DFT results

Crystal; Space group; System; Theory; Near-Fermi-level density of states (DOS, window half-width ≈ 0.4 eV) [states/eV per atom]
Ba3N; P63/mcm, No. 193; Y_Ba, 1/18 substitution; PBEsol; 0.930